Computed values

According to LDA, CaRh2GaGe (I4mm) has a density of states within about 0.2 eV of the Fermi level of 0.410 states/eV per atom.
According to SevenNet-0+D3(BJ) (machine-learned potential), Pb2CaMoO6 (C2/m) has a lowest optical phonon at the zone centre (negative if imaginary) of 42.59 cm⁻¹.
At the r2SCAN level, Au (Fm-3m) (-3% biaxial strain in the (111) plane) (remark: doubtful) shows an energy relative to the unstrained cell of 15.03 meV/atom.
According to r2SCAN+rVV10, Sn3Se2 (I4/mmm) has a formation energy of -0.1 eV per atom.